We ran r2SCAN shifted to the HSE06 gap + SOC on orthorhombic CuBi$_2$KS$_4$ (No. 36) and found that its computed absorption onset energy minus bandgap is 0.10 eV, its E$_{onset}$ (direct absorption, α = 10/μm) is 1.97 eV, its direct optical absorption coefficient α at λ = 589 nm is 13 per μm and its η$_{max}$ of an ideal 0.5 μm thick solar cell (direct transitions only) is 28.1 %.
We ran r2SCAN on monoclinic PaYSr$_2$N$_4$ (No. 10) and found that its shortest Pa–N bond length is 2.28 Å, its shortest Y–N bond length is 2.44 Å and its shortest Sr–N bond length is 2.65 Å.
When Mn2Co2IrPtGa2 (P-4m2) is calculated with r2SCAN, the magnitude of the Mn spin magnetic moment with spin-orbit coupling is 3.46 μ_B, the magnitude of the Co spin magnetic moment with spin-orbit coupling is 1.40 μ_B, the magnitude of the Pt spin magnetic moment with spin-orbit coupling is 0.18 μ_B and the total spin moment (SOC included) is 9.50 μB per formula unit.
When tetragonal In$_4$Ag$_4$Ca (No. 87) is calculated with r2SCAN, the ⟨q$_{Bader}$⟩(Ca) is 1.42 e, the ⟨q$_{Bader}$⟩(Ag) is -0.45 e and the ⟨q$_{Bader}$⟩(In) is 0.10 e.
When monoclinic PuLaN$_2$I (No. 11) is calculated with r2SCAN, the magnitude of the Pu spin magnetic moment with spin-orbit coupling is 3.32 μ_B.
We ran HSE06 on Ra4SrH10 (R-3m) and found that its computed minimum direct band gap is 2.87 eV, its computed E$_g$ (with SOC) is 2.06 eV and its computed minimum vertical band gap in the presence of SOC is 2.86 eV.
When YMg3Pt12 (P4/mmm) is calculated with r2SCAN, the ε$_1$ at 633 nm is 1.9 and the dielectric loss factor ε″ at 633 nm wavelength is 24.
We ran r2SCAN on PdCuAuZn (F-43m) and found that its average volume per atom is 14.2 Å3/atom.
When orthorhombic SnSr$_2$GeSe$_5$ (No. 36) is calculated with r2SCAN+rVV10, the n(Se 4p) per atom summed over filled states is 4.8 and the occupied Se 4p band center relative to the Fermi level is -2.77 eV.
We ran r2SCAN+rVV10 on monoclinic C$_{14}$H$_4$N$_2$O$_8$Pb$_2$ (No. 15) and found that its ΔE$_{hull}$ is 177 meV per atom, its atomization energy per atom is 5.76 eV atom⁻¹, its crystal density is 3.51 g/cm³ and its energy of formation including the spin-orbit interaction is -0.541 eV atom⁻¹.
We ran HSE06 on trigonal TiNiAsO$_6$ (No. 163) and found that its computed band-gap energy is 0.75 eV.
We ran r2SCAN on tetragonal Al$_2$IrNiFe$_2$Mn$_2$ (No. 115) and found that its electric field gradient V$_{zz}$ at Mn is -2.75 ×10²¹ V/m², its electric field gradient asymmetry η at the manganese nucleus is 0.79, its abs(C$_Q$) for Mn is 21.9 MHz, its maximum manganese nuclear quadrupole resonance (NQR) frequency is 6.00 MHz, its electric field gradient V$_{zz}$ at Ni is -1.63 ×10²¹ V/m² and its electric field gradient asymmetry η at the nickel nucleus is 0.64.
When monoclinic RuLa$_4$Se$_3$ (No. 13) is calculated with r2SCAN+rVV10, the density of states at the Fermi energy is 0.56 per eV per atom.
We ran r2SCAN on tetragonal Zn$_5$La$_4$Ca (No. 123) (remark: metallic, and in good metals electrons carry most of the heat) and found that its B/G ratio is 1.74, its longitudinal sound velocity is 3.71 km/s, its transverse elastic wave velocity v$_t$ is 2.11 km/s, its average sound velocity is 2.35 km/s, its Debye characteristic temperature is 236 K and its κ$_L$,min is 0.50 W m-1 K-1.
When Li6NBr2Cl (I4/m) is calculated with r2SCAN, the effective mass of holes in the a–b plane is 7.4 m₀ and the hole effective mass along c is 15 m₀.
When tetragonal RhLaPN (No. 129) is calculated with r2SCAN, the imaginary part of the interband dielectric function at 3 eV is 8.1 and the imaginary part of the interband dielectric function at 5 eV is 7.5.
When CaLaFe2O6 (P21/m) is calculated with r2SCAN+U, the magnetic polarization J is 0.40 T and the spin polarization at the Fermi level is 95 %.
When triclinic KAsO$_3$ (potassium metaarsenate) (No. 2) is calculated with r2SCAN shifted to the HSE06 gap, the n (λ = 589 nm, E at 38° to c) is 1.60, the n (λ = 589 nm, E at 52° to c) is 1.60 and the principal refractive index at 589 nm (38° from a) is 1.64.
When tetragonal PtPdIrRu (No. 99) is calculated with r2SCAN, the n(Pt 5d) per atom summed over filled states is 8.9 and the occupied Pt 5d band center relative to the Fermi level is -3.66 eV.
We ran r2SCAN+rVV10 on monoclinic La$_6$Sb$_2$PTe$_3$ (No. 12) and found that its lanthanum 5d density of states at the Fermi energy per eV per lanthanum atom is 0.63, its lanthanum 4f density of states at the Fermi energy per eV per lanthanum atom is 0.093, its antimony 5s density of states at the Fermi energy per eV per antimony atom is 0.003, its antimony 5p density of states at the Fermi energy per eV per antimony atom is 0.075, its phosphorus 3p density of states at the Fermi energy per eV per phosphorus atom is 0.037 and its tellurium 5s density of states at the Fermi energy per eV per tellurium atom is 0.002.
We ran r2SCAN shifted to the HSE06 gap on orthorhombic Cs$_2$N$_2$O$_5$ (No. 46) and found that its static refractive index n(0) is 1.59, its optical dielectric constant is 2.52, its real refractive index (589 nm) is 1.61, its birefringence Δn at long wavelengths is 0.124, its birefringence Δn at 589 nm is 0.135 and its Abbe number V$_d$ is 44.
We ran r2SCAN+U on Rb2UNbO6 (Fm-3m) and found that its shortest Nb–O bond length is 2.01 Å, its shortest U–O bond length is 2.18 Å and its shortest Rb–O bond length is 2.96 Å.
We ran r2SCAN on tetragonal Ga$_2$Zn$_6$Y (No. 123) and found that its spectral position of the reflectivity minimum is 500 nm and its reflectance at the dip is 59 %.
When rhombohedral SnBiAg$_2$Se$_4$ (No. 160) is calculated with r2SCAN, the C$_{abs}$/V of a small sphere in water (400–700 nm) is 9.1 μm²/μm³ and the C$_{abs}$/V of a small sphere in water (700–1350 nm) is 3.4 μm²/μm³.